First-principles data

MgSn3Br2Cl6 (C2/m) was studied in r2SCAN+rVV10, where its electron density of states mass equals 0.93 m_e, its effective density of conduction states at 300 K equals 2.3e+19 per cm³, its distance to the next conduction band equals 0.35 eV, its hole mass equals 1.3 m_e, its hole density of states mass equals 2.7 m_e and its effective density of valence states at 300 K equals 1.1e+20 per cm³.

CaLaV2O6 (Pm) was studied in r2SCAN+U, where its net magnetic moment equals 0.00 μB/atom.

Within r2SCAN shifted to the HSE06 gap, BaLaPuO6 (P-31c) is found to have a refractive index at long wavelengths of 2.05, an electronic permittivity of 4.22, a refractive index at 589 nm of 2.15, a birefringence at long wavelengths of 0.163, a birefringence at 589 nm of 0.186 and a Abbe number of 14.

Within DFT-r2SCAN, ThNiSiH (P3m1) is found to have a volume of 15.1 Å³/atom.